DFT results

crystal, symmetry, case, theory, maximum long-time d-shell magnetic moment in the paramagnetic phase [μ_B], largest instantaneous d-shell moment m_inst [μ_B], quasiparticle mass enhancement
Ti2AgPdGa2, P-6m2, -, PBEsol+DMFT, 0.310, 1.666, 1.265
TiCoGe, P-62m, "-3.6% [11-20] uniaxial strain, lateral dimensions fixed", PBEsol+DMFT, 0.252, 1.613, 1.364
Mn2AlB2 MAB phase, -, -, PBEsol+DMFT, 0.481, 1.872, 1.645
Y3Co2Ni, P4/mmm, -, PBEsol+DMFT, 0.518, 1.504, 1.883